Calculated properties

PBEsol gives Ta3Al (Pm-3n) a ΔH$_{f}$ of -0.11 eV per atom. In experiments on Ta3Al (phase not stated), the formation enthalpy is -37.2 kJ/mol (298 K, Knudsen effusion mass spectrometry). HSE06 predicts that Sc$_{7}$ZrV$_{7}$O$_{29}$(CO$_{3}$) (Cm) has a ΔH$_{f}$ of -2.92 eV per atom.